Computed values

Q: What does PET-OMAD-S (machine-learned potential) give for hexagonal SrZnOTe (P6₃mc)?
A: The lowest zone-centre optic mode frequency (negative when imaginary) is 40.65 1/cm, the κ_l,avg (300 K) is 3.592 W/mK, the κ_ph(300 K) perpendicular to the c axis is 4.537 W/mK, the κ_L,c(300 K) is 1.704 W/mK and the Tr(κ_L)/3 at room temperature with zero isotopic mass variance is 3.644 W/mK.

Q: What does SevenNet-l3i5 (machine-learned potential) give for tetragonal Ti₃WCN₃ (P4/mmm)?
A: The compression modulus is 294 GPa.

Q: What does MACE-MPA-0 (machine-learned potential) give for monoclinic ordered Cs₀.₅Na₀.₅InBr₂ (P2/m)?
A: The heat of formation is -1.26 eV atom⁻¹.

Task: estimate the rVV10 result for monoclinic ordered Sn₂Se₁.₅S₁.₅ (P2/m).
Answer: V/N 25.6 Å^3/atom

Task: estimate the GFN1-xTB (tight binding) result for rhombohedral SnSi₆C₇ (R3m).
Answer: electron band mass 0.75 mₑ

Q: What does r2SCAN meta-GGA give for monoclinic Mg₂ZnC₃N₆ (C2/m) (external pressure of 16 GPa)?
A: The lowest zone-centre optic mode frequency (negative when imaginary) is 157.1 1/cm.

Q: What does r2SCAN meta-GGA give for rhombohedral ordered Mg₀.₅Zn₀.₅S₀.₅Se₀.₅ (R3m)?
A: The V/N is 22.7 Å^3/atom.

Task: estimate the r2SCAN+rVV10 result for orthorhombic CuBiTiS₄ (Imma).
Answer: heat of formation -0.90 eV atom⁻¹

Q: What does r2SCAN meta-GGA give for tetragonal ordered ZnS₀.₂₅Se₀.₇₅ (I4̄2m) ([001] axis strained uniaxially by +2%)?
A: The strain energy is 1.483 meV/atom and the axial stress under uniaxial loading (tensile positive) is 1.110 GPa.

Task: estimate the r2SCAN meta-GGA result for Ca2BiSb2 (Immm).
Answer: density of states within about 0.2 eV of the Fermi energy 0.394 states/eV per atom, polycrystalline shear modulus in the Voigt-Reuss-Hill approximation 19.34 GPa, Hill Young's modulus E_H 50.75 GPa, Poisson's ratio (Voigt–Reuss–Hill average) 0.312, aggregate compressional wave velocity V_P 3.493 km s⁻¹ and polycrystalline shear wave velocity 1.825 km s⁻¹

Task: estimate the HSE06 hybrid DFT result for rhombohedral SrCdSn₂O₆ (R3).
Answer: theoretical VBM–CBM gap 3.23 eV

Q: What does HSE06 hybrid DFT give for AgBO2 (C2/c) (remark: doubtful: it includes the strain energy of another functional's geometry)?
A: The energy difference ΔE with respect to the C2/m phase is -2.92 meV/atom.

Q: What does HSEsol+SOC give for hexagonal Sr₅Mg (P6̄m2)?
A: The V/N is 50.2 Å^3/atom.

Q: What does HSE06 hybrid DFT give for NbRuMo2 (F-43m)?
A: The compression modulus is 275 GPa.

Q: What does r2SCAN meta-GGA give for triclinic ordered Mo₀.₇₅W₀.₂₅O₃ (P1)?
A: The lowest zone-centre optic mode frequency (negative when imaginary) is 67.68 1/cm.

Task: estimate the GGA-PBEsol result for hexagonal HfNbAsP (P6₃mc) (remark: without LO-TO splitting).
Answer: top zone-centre optical mode 414 1/cm

Q: What does mTASK give for tetragonal Cs₂CaMgAs₂ (P4̄m2)?
A: The electron band mass is 0.40 mₑ.

Q: What does HSE06 hybrid DFT give for orthorhombic TaCr₂C₂N (Amm2)?
A: The density of states within about 0.4 eV of the Fermi energy is 0.156 states/eV per atom.

Task: estimate the MACE-MPA-0 (machine-learned potential) result for monoclinic Ti₆C₅ (C2/m).
Answer: heat of formation -0.90 eV atom⁻¹

Task: estimate the r2SCAN meta-GGA result for orthorhombic CoIrGe₂ (Pmn2₁) ([010] axis strained uniaxially by +2%) (remark: without LO-TO splitting).
Answer: top zone-centre optical mode 286 1/cm

Task: estimate the DFT-LDA result for monoclinic Li₂SrSnTe₃Se (Cm).
Answer: heat of formation -0.92 eV atom⁻¹

Q: What does SevenNet-l3i5+D3(BJ) (machine-learned potential) give for trigonal TiP₂O₆F₂ (P3̄m1)?
A: The lowest zone-centre optic mode frequency (negative when imaginary) is -37.61 1/cm.

Task: estimate the r2SCAN meta-GGA result for tetragonal WRu₂Co (P4/mmm).
Answer: theoretical density 13.99 g cm⁻³, mean nearest-neighbour (NN) spacing 2.648 Å, cell parameter a 3.765 Å, c 3.726 Å and mean distance d_avg of the 12 nearest atoms from the W site 2.653 Å

Task: estimate the HSE06 hybrid DFT result for tetragonal TiMnIr₈ (P4/m).
Answer: theoretical VBM–CBM gap 0.00 eV

Task: estimate the B1WC result for trigonal Sr₂TeI₂ (P3̄m1) (ε_biax = +2% in the (0001) plane).
Answer: theoretical VBM–CBM gap 3.66 eV

Q: What does PET-MAD-S 1.6+D3(BJ) (machine-learned potential) give for rhombohedral CaMgBiCl (R3̄m)?
A: The polycrystalline shear modulus in the Voigt-Reuss-Hill approximation is 21.07 GPa, the Hill Young's modulus E_H is 53.97 GPa, the elastic stiffness constant C11 is 64.14 GPa, the elastic stiffness constant C12 is 30.76 GPa, the elastic stiffness constant C13 is 28.23 GPa and the elastic stiffness constant C33 is 66.40 GPa.

Q: What does r2SCAN meta-GGA give for Hf2Sn (Cmmm)?
A: The lowest zone-centre optic mode frequency (negative when imaginary) is 88.67 1/cm.

Task: estimate the GGA-PBEsol result for orthorhombic TaV₂Ir₃Rh₃Zn₃ (Imm2).
Answer: theoretical VBM–CBM gap 0.00 eV

Task: estimate the GGA-PBEsol result for rhombohedral vanadium diboride (R3̄m) ([0001] axis strained uniaxially by -0.8%).
Answer: lowest zone-centre optic mode frequency (negative when imaginary) 293.7 1/cm

Q: What does GGA-PBEsol give for tetragonal TaCoGe (P4/nmm) (+1.5% axial strain along [001] at fixed cross-section) (remark: without LO-TO splitting)?
A: The top zone-centre optical mode is 318 1/cm.

Task: estimate the PET-OMat-S (machine-learned potential) result for rhombohedral NbCo₃Si₄ (R3).
Answer: elastic stiffness constant C44 57.37 GPa, Poisson's ratio (Voigt–Reuss–Hill average) 0.337, aggregate compressional wave velocity V_P 6.222 km s⁻¹, polycrystalline shear wave velocity 3.082 km s⁻¹ and elastic-constant Debye temperature T_D 442.5 K

Q: What does HSE06 hybrid DFT give for Na2TlInBr4 (P2/m) (-1.5% uniaxial strain along [100])?
A: The V/N is 32.1 Å^3/atom.